Calculated properties

formula	space group	case	method	remark	result
Ni₆YGe₄(101̄1) surface	#166	-	DFT-r2SCAN	-	surface energy per unit area 1.20 J/m^2
CoHg₁₁Mg₄S₁₆	#121	-	r2SCAN+rVV10	-	formation energy -0.56 eV per atom
InZn₃La	#67	-	r2SCAN+rVV10	-	formation energy -0.44 eV per atom
clinopyroxene magnesium metagermanate	#15	neutral vacancy on the oxygen sublattice, oxygen chemical potential at its upper limit	DFT-HSE06	-	defect formation energy 3.56 eV
NdSb3Se6	P21/m	S on Sb's site	the study of a defect in HSE06 (in r2SCAN+rVV10's lattice)	4f levels left out	EC − ED (HSE06) 1.04 eV; EA − E_VBM of the defect (HSE06) 0.10 eV; deepest defect transition level measured from the nearer of the VBM and CBM (HSE06) 0.10 eV
CoMg	#227	-	DFT-r2SCAN	-	crystallographic density Dx 4.54 g/cm³; E_hull (compound itself excluded from the hull) 42 meV atom⁻¹; cohesion energy 3.18 eV per atom; total DOS at the Fermi energy 0.75 per eV per atom
hexagonal GaInO₃	#194	-	DFT-HSE06	-	formation energy -1.79 eV per atom
Sc2Zn3Ga3	Pmmm	interstitial C	DFT-r2SCAN	-	binding energy of a single interstitial C atom -1.30 eV; relaxation volume Ω_rel of an interstitial carbon atom 9.6 Å³; change in total magnetic moment of the cell on adding one C atom 0.00 μ_B